Task: estimate the r²SCAN result for an O atom (bonded to 2 In and 1 Ga; 3.91 Å from the defect) at an O vacancy holding one H (charge -1; as H on metal; the missing O was bonded to 1 Ga and 2 Zn; nearest metals Ga at 1.7 Å, Zn at 1.9 Å, Zn at 2.1 Å, Ga at 3.2 Å and Ga at 3.6 Å) in InGaZnO$_{4}$ with an amorphous structure (remark: such values missed their lab check; a learned potential made the glass; it may ionize in a larger cell; metals trap two of the electrons, and in HSE06 such forms are almost never as stable as charge +1).
Answer: ¹⁷O NMR quadrupolar coupling parameter C_Q -5.01 MHz and η$_{Q}$ 0.72